First-principles data

Formula  Symmetry  Case  Method  Result  lab value
tetragonal CdGe₄Se₅  No. 139  -  DFT (PBEsol)  calculated density 6.115 g cm⁻³; average nearest-neighbor distance ⟨dNN⟩ 2.777 Å; cell parameter a 3.943 Å; c-axis lattice parameter 27.86 Å; avg. NN distance at the Ge site (6 neighbors) 2.786 Å  -
trigonal Hf₂ZrSn₂S₁₀  No. 164  -  r²SCAN+D3(BJ)  calculated density 4.930 g cm⁻³; average nearest-neighbor distance ⟨dNN⟩ 2.553 Å; cell parameter a 3.645 Å; c-axis lattice parameter 29.46 Å; avg. NN distance at the S site (3 neighbors) 2.553 Å  -
trigonal Ti₄SnS₇Se₃  No. 156  -  r²SCAN+D3(BJ)  calculated density 4.114 g cm⁻³; average nearest-neighbor distance ⟨dNN⟩ 2.476 Å; cell parameter a 3.507 Å; c-axis lattice parameter 29.23 Å; avg. NN distance at the Ti site (6 neighbors) 2.466 Å  -
trigonal VWMoSe₆  No. 156  -  r²SCAN+rVV10  calculated density 7.206 g cm⁻³; average nearest-neighbor distance ⟨dNN⟩ 2.515 Å; cell parameter a 3.314 Å; c-axis lattice parameter 19.49 Å; avg. NN distance at the V site (6 neighbors) 2.485 Å  -
CdS  P3m1  -  DFT (r2SCAN)  calculated density 4.724 g cm⁻³; average nearest-neighbor distance ⟨dNN⟩ 2.545 Å; cell parameter a 4.159 Å; c-axis lattice parameter 47.47 Å; avg. NN distance at the Cd site (4 neighbors) 2.545 Å  CdS (P63mc): density 4.8 g/cm³ (Ag-activated scintillator)
tetragonal YIn₂AlP₄  No. 139  -  DFT (r2SCAN)  calculated density 4.772 g cm⁻³; average nearest-neighbor distance ⟨dNN⟩ 2.596 Å; cell parameter a 5.527 Å; c-axis lattice parameter 10.70 Å; avg. 1NN shell distance (P site) 2.691 Å  -
trigonal W₂MoSiC₄  No. 156  P3m1 site ordering, fraction of unlike pairs = 10%  DFT (r2SCAN)  calculated density 9.298 g cm⁻³; average nearest-neighbor distance ⟨dNN⟩ 1.965 Å; cell parameter a 3.116 Å; c-axis lattice parameter 22.93 Å  -
Rb2ZrBr6  Fm-3m  -  DFT (PBEsol)  calculated density 4.118 g cm⁻³; average nearest-neighbor distance ⟨dNN⟩ 2.868 Å; cell parameter a 10.62 Å; avg. NN distance at the Zr site (6 neighbors) 2.615 Å  -
NiTaMo4  Cmmm  -  DFT (r2SCAN)  calculated density 11.23 g cm⁻³; average nearest-neighbor distance ⟨dNN⟩ 2.674 Å; cell parameter a 4.486 Å; b 9.310 Å; c-axis lattice parameter 4.413 Å; avg. NN distance at the Ni site (8 neighbors) 2.737 Å  -
monoclinic SnSi₄O₉  No. 5  -  hybrid DFT (HSE06)  calculated density 3.987 g cm⁻³; average nearest-neighbor distance ⟨dNN⟩ 1.674 Å; cell parameter a 7.081 Å; b 11.11 Å; c-axis lattice parameter 4.351 Å; β angle of the conventional unit cell 114.1 °  -
monoclinic BaSeCl  No. 12  -  DFT (r2SCAN)  calculated density 4.471 g cm⁻³; average nearest-neighbor distance ⟨dNN⟩ 2.842 Å; cell parameter a 6.827 Å; b 6.826 Å; c-axis lattice parameter 8.214 Å; β angle of the conventional unit cell 102.3 °  -
monoclinic Au₂ZnSiS₂Te₂  No. 5  -  DFT (r2SCAN)  calculated density 6.785 g cm⁻³; average nearest-neighbor distance ⟨dNN⟩ 2.326 Å; cell parameter a 13.68 Å; b 5.944 Å; β angle of the conventional unit cell 110.9 °; avg. NN distance at the Au site (4 neighbors) 2.825 Å  -
monoclinic NbMo₂Pt₂Ge₆  No. 8  -  DFT (r2SCAN)  calculated density 10.54 g cm⁻³; average nearest-neighbor distance ⟨dNN⟩ 2.591 Å; cell parameter a 9.169 Å; b 3.427 Å; c-axis lattice parameter 11.51 Å; β angle of the conventional unit cell 104.7 °  -
tetragonal NdTeF  No. 129  -  DFT (PBEsol)  calculated density 7.503 g cm⁻³; average nearest-neighbor distance ⟨dNN⟩ 2.751 Å; cell parameter a 4.147 Å; c-axis lattice parameter 7.486 Å; avg. NN distance at the Nd site (4 neighbors) 2.531 Å  a = 4.487, c = 7.345 Å (PbFCl type)
monoclinic Y₂Os₂CGe₂  No. 12  -  DFT (r2SCAN)  calculated density 9.664 g cm⁻³; average nearest-neighbor distance ⟨dNN⟩ 2.268 Å; cell parameter a 11.03 Å; b 4.130 Å; c-axis lattice parameter 6.870 Å; β angle of the conventional unit cell 128.2 °  -
tetragonal Mn₂CuGa  No. 123  -  DFT (PBEsol)  calculated density 8.154 g cm⁻³; average nearest-neighbor distance ⟨dNN⟩ 2.585 Å; cell parameter a 3.706 Å; c-axis lattice parameter 3.605 Å; avg. NN distance at the Cu site (12 neighbors) 2.597 Å  -